8-formula-unit SrTiO<sub>3</sub> perovskite supercell with 4 Ca substituted for Sr, one quasi-random cell, (001) film at -1% biaxial strain, space group Pm
functional: GGA-PBEsol
remark: not checked against measurements; for one orientation of the dopants
mean in-plane stress (positive if tensile): -2.1 GPa